* freestanding (100)-oriented antipolar Pbca ZrO$_2$ thin film with a thickness of 6 cation layers, indexed on a 10.1 × 5.3 × 5.1 Å cell, with 1 NH3 taken up on each face per 27 Å² cell: r2SCAN on r2SCAN+rVV10 geometries (remark: not checked against measurements; sensitive to the arrangement of H) magnitude of the difference between its faces' vacuum levels 0.01 eV
* isolated slab with 8 metal-atom layers built from bulk P21/c HfO$_2$ in the (111) orientation, with 4 H2O taken up on each face per 49 Å² cell: r2SCAN+rVV10 (remark: not checked against measurements; sensitive to the arrangement of H) magnitude of the difference between its faces' vacuum levels 0.00 eV, change in ionisation energy from the bare film (from the bulk band edge, mean of both faces) -1.07 eV